cubic ordered Mg₀.₂₅Zn₀.₇₅Se (space group P4̄3m), point defect Ga_{Zn}, alloy with an ordered atomic arrangement by DFT (r2SCAN) => d_NN(Ga–Se) at q = +1 2.43 Å, distance of the Ga atom from the lattice site, charge +1 0.02 Å